Formula & Space group & Functional & Result \\
\hline
PtICl & R-3m & r²SCAN+rVV10 & density 6.94 g/cm3; energy relative to competing phases 58 meV/atom; cohesive energy 3.31 eV/atom \\
cubic Li-Ag-Sn compound Li$_2$AgSn & F$\bar{4}$3m & r2SCAN & density 5.70 g/cm3; energy relative to competing phases -29 meV/atom; cohesive energy 2.68 eV/atom; DOS at the Fermi level 0.26 per eV per atom \\
monoclinic OsAl$_{15}$Bi$_8$As$_8$ (osmium aluminum bismuth arsenide) & C2 & r²SCAN+rVV10 & density 5.56 g/cm3; energy relative to competing phases 224 meV/atom; cohesive energy 3.57 eV/atom; DOS at the Fermi level 0.08 per eV per atom \\
hexagonal CuNbS$_2$ (copper niobium sulfide) & P6$_3$mc & r2SCAN & density 5.60 g/cm3; energy relative to competing phases 29 meV/atom; cohesive energy 5.03 eV/atom \\